DFT results

Within PBEsol+SOC, tetragonal AgCuAsO₄ (I-4) is found to have a magnetic moment of 0.14 μB/atom.
Within AM05, cubic Ge₃N₄ (I-43d) is found to have a computed smallest direct gap of 1.900 eV.
tetragonal AgCd₂InS₄ (I-42m) (-1.5% biaxial strain in the (001) plane) was studied in r²SCAN (remark: doubtful), where its mean electronic relative permittivity equals 6.006 and its long-wavelength refractive index (mean over directions) equals 2.451.
Within HSE06+BSE, double perovskite LiLa₂NbO₆ (remark: doubtful) is found to have a binding energy of the lowest direct exciton of 0.898 eV, an energy of the lowest bright exciton of 4.387 eV and a refractive index at 589 nm with excitons of 2.245.
tetragonal B₅N₄Sb (I-4) was studied in TASK, where its electron effective mass equals 0.34 m_e.
Within HISS, rhombohedral InGa₅B₂Sb₈ (R3m) (-3% uniaxial strain along [11-20], other dimensions held) is found to have an energy relative to the unstrained cell of 8.803 meV/atom and a uniaxial stress, positive in tension of -3.821 GPa.
Within AM05, monoclinic Ba₃La₃AlGa₂Si₃ (C2) is found to have a computed band gap of 0.00 eV.
Within HSE06, tetragonal Cr₂IrAu₅ (I4/mmm) is found to have a formation energy of 0.00 eV/atom.
tetragonal InGa₃Sb₄ (P-4m2) was studied in PBEsol+D3(BJ) (remark: without LO-TO splitting), where its highest zone-center phonon equals 223 cm-1.
triclinic Zr₃CuAu₂Ga₃Sn₃ (P-1) (-3% biaxial strain in the (010) plane) was studied in HSE06, where its computed band gap equals 0.00 eV.
As measured, Al0.5In0.5N (alloy, wurtzite, P63mc) has an optical gap of 2.56 eV (film, sputtered on sapphire, degenerate n-type 10^20-10^21 cm-3, Burstein-Moss shifted). Within GW (G0W0 from PBE), InAlN2 (P3m1) is found to have a computed smallest direct gap of 1.923 eV.
orthorhombic Na₄CuNCl₂ (Immm) was studied in PET-OMat-S (machine-learned potential), where its lowest optical phonon at the zone centre (negative if imaginary) equals 69.40 cm⁻¹.
Within LDA, tetragonal BaCuAlSi₂ (I-4m2) (+1.6% uniaxial strain along [001], other dimensions held) (remark: without LO-TO splitting) is found to have a highest zone-center phonon of 360 cm-1.
tetragonal Zr₂PtAu (P4/mmm) was studied in r²SCAN, where its volume equals 19.0 Å³/atom.
Within r²SCAN, tetragonal Rh₂Pd₃ (I4/mmm) (on the lattice of Rh2Ni3) (remark: doubtful: the cells may be in different spin or electronic states, so their differences needn't come from the stated change) is found to have a density of states within about 0.2 eV of the Fermi level of 1.319 states/eV per atom.
tetragonal TiMnGa (I4mm) was studied in PET-OMat-S (machine-learned potential), where its lowest optical phonon at the zone centre (negative if imaginary) equals 191.3 cm⁻¹.